DFT results

fluorite-type cobalt disilicide (space group Fm-3m, #225), substitutional Ge on the Si site, 12.5% Ge
functional: revPBE
remark: doubtful: the k-mesh, or the interpolation on it, may be too coarse
electronic DOS in a window of about ±0.4 eV centered on the Fermi energy: 0.342 states/eV per atom

Pt2SSe2Te (space group P3m1, #156), substitutional P on the S site, 1 in 4
functional: DFT-LDA
electronic DOS in a window of about ±0.4 eV centered on the Fermi energy: 0.292 states/eV per atom

ZrNbCN (space group R3m, #160)
functional: DFT (PBEsol)
electronic DOS in a window of about ±0.4 eV centered on the Fermi energy: 0.326 states/eV per atom

TiP-type zirconium monoarsenide
functional: DFT (r2SCAN)
electronic DOS in a window of about ±0.4 eV centered on the Fermi energy: 0.344 states/eV per atom

rhodium monoboride (RhB) (space group P6_3/mmc, #194), substitutional S on the B site, 1 in 16
functional: r²SCAN+rVV10
electronic DOS in a window of about ±0.4 eV centered on the Fermi energy: 0.205 states/eV per atom

Zr2TiN3 (space group Immm, #71)
functional: SCAN
electronic DOS in a window of about ±0.4 eV centered on the Fermi energy: 0.376 states/eV per atom

TiTaCo6 (space group P4/mmm)
functional: MS2
electronic DOS in a window of about ±0.4 eV centered on the Fermi energy: 0.593 states/eV per atom

RhCuAl4 (space group I422)
functional: DFT (PBE)
electronic DOS in a window of about ±0.4 eV centered on the Fermi energy: 0.421 states/eV per atom

ScZrCo4 (space group F-43m, #216), neutral Co vacancy, 24-atom cell
functional: DFT (PBEsol)
electronic DOS in a window of about ±0.4 eV centered on the Fermi energy: 1.232 states/eV per atom

Hg3Li (space group P6_3/mmc, #194), neutral Hg vacancy, 24-atom cell
functional: PBE+D4
electronic DOS in a window of about ±0.4 eV centered on the Fermi energy: 0.316 states/eV per atom

Zn2La (space group Fd-3m, #227)
functional: DFT (PBE)
electronic DOS in a window of about ±0.4 eV centered on the Fermi energy: 0.634 states/eV per atom

Ta2AgCu3 (space group P3m1), W substituting for Ta (next to 3 Ag, 3 Cu and 6 Ta), 25% W
functional: WC
electronic DOS in a window of about ±0.4 eV centered on the Fermi energy: 0.562 states/eV per atom

Si6GeC2Sn3 (space group Cm, #8)
functional: rev-vdW-DF2
remark: doubtful
electronic DOS in a window of about ±0.4 eV centered on the Fermi energy: 0.315 states/eV per atom

GeSi2C2Sn (space group I-4m2)
functional: DFT-LDA
electronic DOS in a window of about ±0.4 eV centered on the Fermi energy: 0.129 states/eV per atom

BaCaSb4 (space group Pm, #6), substitutional Bi on the Sb site (site 4 of 4), 1 in 16
functional: DFT (r2SCAN)
electronic DOS in a window of about ±0.4 eV centered on the Fermi energy: 0.226 states/eV per atom

LiRhF6 (space group R-3, #148)
functional: DFT (PBEsol)
remark: doubtful: a missing or small moment may come from starting with too little spin, or none
electronic DOS in a window of about ±0.4 eV centered on the Fermi energy: 0.897 states/eV per atom
maximum site-projected spin moment: 0.000 μ_B

Ge3C (space group P6_3mc, #186)
functional: DFT (r2SCAN)
remark: doubtful
electronic DOS in a window of about ±0.4 eV centered on the Fermi energy: 0.152 states/eV per atom

NbSi3C4 (space group P3m1, #156), substitutional Ta on the Nb site, 1 in 4
functional: GFN1-xTB (tight binding)
electronic DOS in a window of about ±0.4 eV centered on the Fermi energy: 0.421 states/eV per atom

SrZn4Cu (space group Cmmm, #65)
functional: DFT (PBE)
electronic DOS in a window of about ±0.4 eV centered on the Fermi energy: 0.433 states/eV per atom

NbWAlC (space group P-6m2)
functional: DFT (PBE)
electronic DOS in a window of about ±0.4 eV centered on the Fermi energy: 0.457 states/eV per atom

alpha-Ta2C (space group P-3m1), P substituting for C, 1 in 9
functional: DFT (r2SCAN)
electronic DOS in a window of about ±0.4 eV centered on the Fermi energy: 0.285 states/eV per atom

Li7Mg (space group Im-3m, #229)
functional: DFT (PBEsol)
electronic DOS in a window of about ±0.4 eV centered on the Fermi energy: 0.460 states/eV per atom
maximum zone-centre vibrational frequency of the computational cell: 332.3 cm⁻¹

Ni2Al5 (space group C2/m, #12), neutral Al vacancy (next to 10 Al and 2 Ni), 28-atom cell
functional: optB88-vdW
electronic DOS in a window of about ±0.4 eV centered on the Fermi energy: 0.365 states/eV per atom

Si2CGe (space group P3m1, #156), neutral C vacancy (site 1 of 3), 36-atom cell
functional: GFN1-xTB (tight binding)
electronic DOS in a window of about ±0.4 eV centered on the Fermi energy: 0.166 states/eV per atom